Simulation summary

chromium silicide (Cr$_3$Si) [Pm$\bar{3}$n, cubic], (111) facet
functional: r2SCAN meta-GGA
surface energy σ: 2.45 J m-2

(041)-oriented intermetallic Mn$_2$Pt$_5$Zn surface [Pbam, orthorhombic]
functional: r2SCAN meta-GGA
surface energy σ: 1.72 J m-2

titanium indium carbide (Ti$_5$In$_2$C$_3$) [R$\bar{3}$m, rhombohedral], (01$\bar{1}$2) facet
functional: r2SCAN meta-GGA
surface energy σ: 1.92 J m-2

titanium beryllium nitride (Ti$_4$BeN$_2$) [Cmcm, orthorhombic], (023) facet
functional: r2SCAN meta-GGA
surface energy σ: 2.40 J m-2